Cs2Al2SeS3 (Pm, No. 6) | r2SCAN+D4 (remark: doubtful: it includes the strain energy of another functional's geometry) | mixing energy relative to CsAlS2 and CsAlSe2 in the Ama2 structure: -4.540 meV atom⁻¹